| formula | space group | system | functional | remark | result |
|---|---|---|---|---|---|
| SrZr(PO4)2 | P-1 | interstitial O, in the growth that favours it most | r2SCAN with HSE06 band edges | - | formation energy with Fermi level at valence band top (charge +2) 1.01 eV |
| SrNiF$_{6}$ | R-3m | $\mathrm{Mn_{Ni}}$ defect, growth conditions giving the lowest defect formation energy | r2SCAN with HSE06 band edges | - | formation energy with Fermi level at valence band top (charge +3) -1.02 eV |
| Ba$_{5}$V$_{3}$O$_{12}$F | P6$_{3}$/m | $\mathrm{Mo_{V}}$ defect, growth conditions giving the lowest defect formation energy | r2SCAN with HSE06 band edges | - | formation energy with Fermi level at valence band top (charge +1) -3.80 eV; formation energy with Fermi level at valence band top (charge 0) 0.55 eV; formation energy with Fermi level at valence band top (charge -1) 5.83 eV |
| V$_{2}$O$_{3}$(SeO$_{4}$)$_{2}$ | C2/c | $\mathrm{Vac_{O}}$ defect, Wyckoff position 8f (0.15, 0.12, 0.91), chemical potentials set by the host's decomposition products | r2SCAN with HSE06 band edges | further charges may be stable | formation energy with Fermi level at valence band top (charge +1) -0.73 eV |
| delafossite YCuO2 | R-3m | Cu on Y's site, in the growth that favours it most | r2SCAN with HSE06 band edges | - | formation energy with Fermi level at valence band top (charge -1) 2.80 eV |
| Ga$_{4}$TiO$_{8}$ | C2/m | $\mathrm{Ti_{Ga}}$ defect, most favourable growth environment for this defect, position 4i, (x, y, z) = (0.24, 0, 0.64) | r2SCAN with HSE06 band edges | further charges may be stable | formation energy with Fermi level at valence band top (charge 0) 0.16 eV |
| Cd$_{3}$O$_{2}$S | Cc | $\mathrm{S_{Cd}}$ defect, Wyckoff 4a (0, 0.08, 0), at the chemical potential limit that most favors the defect | r2SCAN with HSE06 band edges | further charges may be stable | formation energy with Fermi level at valence band top (charge +4) -1.48 eV; formation energy with Fermi level at valence band top (charge +2) 0.27 eV |
| lithium orthogermanate | Cmcm | $\mathrm{Cl_{O}}$ defect, 8f site at (0, 0.2, 0.51), most favorable growth conditions for the defect | r2SCAN with HSE06 band edges | - | formation energy with Fermi level at valence band top (charge +1) -1.28 eV |
| Zr3GeO8 | I-42m | Sb on Ge's site, in the growth that favours it most | r2SCAN with HSE06 band edges | - | formation energy with Fermi level at valence band top (charge +1) -2.12 eV; formation energy with Fermi level at valence band top (charge 0) 2.08 eV; formation energy with Fermi level at valence band top (charge -1) 5.89 eV |
| Ti$_{3}$GeO$_{8}$ | C222 | $\mathrm{Nb_{Ti}}$ defect, Wyckoff site 4k, x = 0.25, y = 0.25, z = 0.75, growth conditions minimizing the defect formation energy | r2SCAN with HSE06 band edges | further charges may be stable | formation energy with Fermi level at valence band top (charge +1) -3.14 eV |
| cubic indium digermanate | - | $\mathrm{In_{i}}$ defect, growth conditions giving the lowest defect formation energy | r2SCAN with HSE06 band edges | further charges may be stable | formation energy with Fermi level at valence band top (charge +3) -3.12 eV |
| fergusonite LaNbO4 | C2/c | interstitial O, in the growth that favours it most | r2SCAN with HSE06 band edges | further charges may be stable | formation energy with Fermi level at valence band top (charge +2) 0.11 eV |
| brookite TiO2 | Pbca | S on O's site, site 8c at 0.18 0.51 0.35, in the growth that favours it most | r2SCAN with HSE06 band edges | further charges may be stable | formation energy with Fermi level at valence band top (charge +1) 0.31 eV; formation energy with Fermi level at valence band top (charge 0) 2.10 eV |
| Ba2ScSbO6 | Fm-3m | Ba on Sc's site, in the growth that favours it most | r2SCAN with HSE06 band edges | further charges may be stable | formation energy with Fermi level at valence band top (charge 0) 3.31 eV; formation energy with Fermi level at valence band top (charge -1) 4.20 eV |
| Hf$_{7}$ZrO$_{16}$ | P1 | $\mathrm{N_{O}}$ defect, Wyckoff 1a (0.68, 0.43, 0.3), at the chemical potential limit that most favors the defect | r2SCAN with HSE06 band edges | further charges may be stable | formation energy with Fermi level at valence band top (charge 0) 2.49 eV; formation energy with Fermi level at valence band top (charge -1) 4.08 eV |
| Ca$_{2}$Hf$_{7}$O$_{16}$ | R-3 | $\mathrm{O_{i}}$ defect, growth conditions giving the lowest defect formation energy | r2SCAN with HSE06 band edges | - | formation energy with Fermi level at valence band top (charge +2) 0.92 eV; formation energy with Fermi level at valence band top (charge +1) 1.30 eV |
| SnGe7Te8 | R3m | Sn vacancy, in the growth that favours it most | r2SCAN+rVV10 with HSE06 band edges | Its formation energy is below zero at every Fermi level, so either the crystal takes up this defect in bulk, or a competing phase that would limit it isn't listed | formation energy with Fermi level at valence band top (charge 0) -0.33 eV; formation energy with Fermi level at valence band top (charge -1) -0.33 eV; formation energy with Fermi level at valence band top (charge -2) -0.32 eV |
| LiTaO3 | Pnma | interstitial O, in the growth that favours it most | r2SCAN with HSE06 band edges | further charges may be stable | formation energy with Fermi level at valence band top (charge +2) 0.88 eV; formation energy with Fermi level at valence band top (charge +1) 1.99 eV; formation energy with Fermi level at valence band top (charge 0) 3.05 eV; formation energy with Fermi level at valence band top (charge -1) 5.45 eV; formation energy with Fermi level at valence band top (charge -2) 7.54 eV |
| Ca2TiO4 | Pnma | Nb on Ti's site, in the growth that favours it most | r2SCAN with HSE06 band edges | - | formation energy with Fermi level at valence band top (charge +1) -3.45 eV; formation energy with Fermi level at valence band top (charge 0) 1.41 eV; formation energy with Fermi level at valence band top (charge -1) 7.04 eV |
| NaLi$_{3}$SiO$_{4}$ | I4$_{1}$/a | $\mathrm{Al_{Si}}$ defect, growth conditions giving the lowest defect formation energy | r2SCAN with HSE06 band edges | further charges may be stable | formation energy with Fermi level at valence band top (charge 0) 0.81 eV |
| BiCuW$_{2}$O$_{8}$ | P-1 | $\mathrm{F_{O}}$ defect, most favourable growth environment for this defect, position 2i, (x, y, z) = (0.5, 0.73, 0.92) | r2SCAN with HSE06 band edges | further charges may be stable | formation energy with Fermi level at valence band top (charge +1) -0.14 eV |
| PrInO3 perovskite | - | In on the Pr site, in the growth that favours it most | r2SCAN with HSE06 band edges | further charges may be stable | formation energy with Fermi level at valence band top (charge +1) 0.44 eV; formation energy with Fermi level at valence band top (charge 0) 0.86 eV |
| BaTi2O5 | Pnma | interstitial Ti, in the growth that favours it most | r2SCAN with HSE06 band edges | further charges may be stable | formation energy with Fermi level at valence band top (charge +4) -10.98 eV |
| tetragonal scheelite BiVO4 | I41/a | Bi vacancy, in the growth that favours it most | r2SCAN with HSE06 band edges | - | formation energy with Fermi level at valence band top (charge +1) 3.21 eV |